First-principles data

r2SCAN on HSE06 geometries gives F incorporated on the O sublattice neighboring Sc incorporated on the Mg sublattice in rock-salt magnesium oxide (charge 0, spin 1, about Cs symmetry, nucleus: F with 3 Mg at 1.95 to 1.98 Å and 1 Sc at 2.34 Å, part of the defect, 2.34 Å from the atom with the most spin) (remark: the ground state is unsure; in a test radical the isotropic part was over 25% off the all-electron value) a ¹⁹F isotropic hyperfine interaction A_iso of 637 MHz and an anisotropic hf coupling A_aniso of ¹⁹F (A∥ = A_iso + 2A_aniso) of 28.8 MHz.